Calculated properties

ordered Ba₀.₅Ca₀.₅S (No. 166) by LMBJ -> calculated direct band gap 3.599 eV
TiSi₂C₃ (No. 156) by evGW0@r2SCAN -> calculated direct band gap 2.001 eV
Fr6H2BrCl3 (Cm), -1.5% biaxial strain in the (100) plane by HISS -> calculated direct band gap 4.024 eV, ΔE vs. the undeformed cell 0.958 meV per atom, average in-plane stress (σ_xx + σ_yy)/2 (tensile > 0) -0.245 GPa
orthorhombic SnWO₄, +2.25% biaxial strain in the (100) plane by DD-RSH-CAM (remark: doubtful: the cell may not be fully relaxed) -> calculated direct band gap 2.922 eV; vs experiment: unstrained SnWO4 (β, cubic, P213): band gap = 2.6 eV
CdB₂PbO₆ (No. 148), +2.4% biaxial strain in the (10-10) plane by M06-SX -> calculated direct band gap 3.680 eV
La₂NaC₃O₉F (No. 187) by HISS -> calculated direct band gap 7.052 eV
fergusonite lutetium niobate by PBEsol0+SOC -> calculated direct band gap 6.157 eV
Pt₂PbSrBa₂O₆ (No. 8), -0.8% biaxial strain in the (010) plane by DFT-HSE06 (remark: doubtful) -> calculated direct band gap 2.481 eV
GaLa₃Sc₄O₁₂ (No. 2) by optB88-vdW -> calculated direct band gap 3.314 eV
NbLi₂SbO₆ (No. 148) by DFT (LDA) -> calculated direct band gap 3.466 eV
InIrTiSr (No. 216) by WC -> calculated direct band gap 0.763 eV
Sc₄CaSrO₈ (No. 216) by WC -> calculated direct band gap 3.969 eV